Simulation summary

| Compound | Case | Theory | Remark | ΔE_B(Zn 1s, initial state) with respect to the pristine-film Zn average [eV] | Initial-state chemical shift of the Zn 1s XPS binding energy from the same atom's defect-free value [eV] |
|---|---|---|---|---|---|
| amorphous InGaZnO4 (a-InGaZnO4) | Zn atom (bonded to 4 O; to 5 O without the defect; 2.42 Å from the defect) at an O vacancy (charge 0; the missing O was bonded to 2 In, 1 Ga and 1 Zn; nearest metals In at 2.0 Å, In at 2.1 Å, Ga at 2.4 Å, Zn at 2.4 Å and In at 3.2 Å) | r²SCAN | not checked against measurements; a learned potential made the glass; with the core hole its sign may differ | 0.34 | 0.14 |
| a-InZnO (In:Zn = 1:3) | Zn atom (bonded to 5 O; to 4 O without the defect; 2.34 Å from the defect) at interstitial H (charge +1; as a hydroxyl; nearest metals Zn at 2.3 Å, In at 2.5 Å, Zn at 2.7 Å, Zn at 2.7 Å and Zn at 2.8 Å) | r²SCAN | not checked against measurements; a learned potential made the glass; includes a lasting rearrangement of the glass; without the cell's charged background, about 0.2 eV higher per unit of positive charge; with the core hole its sign may differ | -0.27 | -0.02 |
| amorphous indium gallium zinc oxide with an atomic ratio of In:Ga:Zn = 1:1:2 | Zn atom (bonded to 4 O; 3.53 Å from the defect) at an O vacancy holding one H (charge +1; as H on metal; the missing O was bonded to 1 In, 1 Ga and 2 Zn; nearest metals Zn at 2.0 Å, Zn at 2.0 Å, In at 2.2 Å, Ga at 2.5 Å and Zn at 3.4 Å) | r²SCAN | not checked against measurements; a learned potential made the glass; without the cell's charged background, about 0.2 eV higher per unit of positive charge; with the core hole its sign may differ | -0.30 | 0.03 |